First-principles data

crystal  symmetry  theory  permittivity at 633 nm (ε1)  permittivity at 633 nm (ε2)
tetragonal CaIrSn5  P4/mmm  r²SCAN  -2.7  28
hexagonal ZrRh6Si4  P-6m2  r²SCAN  5.6  21
TaMo3  P21/m  r²SCAN  -1.5  28
hexagonal Ta2V3Ir  P6_3/mmc  r²SCAN  4.6  36
PdCu2Zn6  P-62m  r²SCAN  -14  14
tetragonal Hf2MoB2  P4/mbm  r²SCAN  -0.89  14
tetragonal Ca2Ni4InSi3  P-4m2  r²SCAN  -5.8  11
orthorhombic HfRu2Al10  Cmcm  r²SCAN  6.3  26
Er5Si4  Pnma  r²SCAN  7.3  19
orthorhombic La5RuTe2  Pbam  r²SCAN+rVV10  -1.7  13
orthorhombic MgCu5Au6  Immm  r²SCAN  -11  5.5
tetragonal Pd7ZnSb2As2  I4/mmm  r²SCAN  -13  21
tetragonal Ca2IrCu3Sn4  P-4m2  r²SCAN  -8.4  10
monoclinic Sr2PtZn  P2_1/m  r²SCAN  -2.2  12
orthorhombic Ag5ZnGa2  Immm  r²SCAN  -20  18
SrAgIn5  P4/mmm  r²SCAN  -21  18